When a neutral Au-on-Sn antisite (site 1 of 3) in AuSn4Sb3 [Pmn21] (32-atom cell, from the pure elements) is calculated with PET-OMat-S (machine-learned potential), the energy of formation is 0.2 eV.
When P on the Se site in ordered Mg0.25Cd0.75S0.5Se0.5 [Amm2] (1 in 8) is calculated with DFT-HSE06, the calculated maximum bandgap in the neighbourhood of the Fermi energy is 1.710 eV and the calculated E_gap (HOMO-LUMO) is 0.000 eV.
We ran rev-vdW-DF2 on the (110) facet of Ca2HgSn [Fm-3m] (8.0 Å film) (remark: doubtful) and found that its WF is 3.7 eV.
We ran DFT-PBEsol on a neutral V vacancy (site 2 of 3) in Ti5V3C4 [Cm] (36-atom cell) and found that its density of states N(E) averaged over approximately EF ± 0.4 eV is 0.741 states/eV per atom.
We ran r2SCAN+rVV10 on Ba3NiRu2Ir3Sb2As4 [P1] (remark: doubtful: it includes the strain energy of another functional's geometry) and found that its formation energy from the elements is -0.7 eV/atom.
When the (001) facet of ordered Ge0.75Si0.25 [P21/m] (13.0 Å film, hydrogen-capped) is calculated with DFT (LDA) (remark: doubtful: it includes the strain energy of another functional's geometry), the excess energy per unit surface area vs. the bulk and free H2 molecules is 0.180 J m⁻².
We ran DFT-r2SCAN on a neutral La vacancy (site 1 of 2) in La6NSe3S2 [C2/m] (36-atom cell, from the pure elements) and found that its energy of formation is 2.5 eV.
When ZrPt6Zn5 [Cmmm] is calculated with HISS, the density of states N(E) averaged over approximately EF ± 0.4 eV is 0.188 states/eV per atom.
We ran DFT-PBEsol on a neutral Ba vacancy (site 2 of 2) in BaBiO3 [R3] (30-atom cell) (remark: doubtful) and found that its net μ_spin per cell is 0.250 μ_B and its highest spin magnetic moment among all atomic sites is 0.033 μ_B.
When O on the N site (site 3 of 3) in B3N2P [C222] (1 in 8) is calculated with DFT-r2SCAN, the net μ_spin per cell is 1 μ_B and the highest spin magnetic moment among all atomic sites is 0.125 μ_B.
When a neutral Se vacancy in Bi3Se3O [P63/m] (28-atom cell) is calculated with DFT-r2SCAN, the average outward displacement of the defect's nearest neighbors is -0.246 angstrom and the largest displacement of a host atom is 1.220 angstrom.
We ran PET-OMat-S (machine-learned potential) on Ni substituting for Co in TaRuCoAl [F-43m] (1 in 8) and found that its energy of substitution is 0.3 eV.
When the (100) facet of K2PdS2 [Immm] (7.2 Å film) is calculated with DFT-PBEsol, the specific surface energy is 0.8 J m⁻².
When Ca3FeN3 [Cmcm] is calculated with DFT-PBEsol, the net spin moment is 0.3 Bohr magnetons per atom.
When ordered In0.2Al0.8Sb [Imm2] is calculated with DFT-HSE06, the mh* (harmonic average over directions) is 0.209 m₀ and the median energy of optical transitions is 4.134 eV.
When Cr on the W site in δ-tungsten monocarbide (1 in 18) is calculated with SevenNet-0 (machine-learned potential), the energy of substitution is 0.4 eV.
We ran DFT (LDA) on Ag on the Pt site in PtNi2Cu5 [Pbam] (1 in 4) and found that its density of states N(E) averaged over approximately EF ± 0.4 eV is 0.801 states/eV per atom.
We ran optB86b-vdW on the (010) facet of aluminium oxide [C2/c] (5.7 Å film) and found that its calculated band gap is 3.4 eV. In experiments on bulk Al2O3 (phase not stated), the band gap is 8.8 eV (direct).
We ran DFT-HSE06 on Tl on the Ga site in MgIn9Ga2 [P4/mmm] (1 in 4) and found that its density of states N(E) averaged over approximately EF ± 0.4 eV is 0.377 states/eV per atom.
We ran vdW-DF2 on a neutral Se vacancy (site 2 of 2) in KBiSe2 [R3m] (28-atom cell, from the pure elements) and found that its energy of formation is 2.1 eV.
We ran DFT-PBEsol on the (110) surface of YRhPdZn [F-43m] (11.4 Å film) and found that its density of states N(E) averaged over approximately EF ± 0.2 eV is 0.436 states/eV per atom.
We ran DFT-r2SCAN on the (100) facet of ZrPd2Cu [I4/mmm] (3.9 Å film) (remark: doubtful) and found that its density of states N(E) averaged over approximately EF ± 0.2 eV is 1.016 states/eV per atom.
When a neutral Ni vacancy in Rh2NiInC [P4/mmm] (30-atom cell, from the pure elements) is calculated with TM (remark: doubtful: it includes the strain energy of another functional's geometry), the energy of formation is 1.0 eV.
We ran revTPSS on ordered AgInTe1.5S0.5 [C2] (remark: doubtful: it includes the strain energy of another functional's geometry) and found that its formation energy from the elements is -0.2 eV/atom.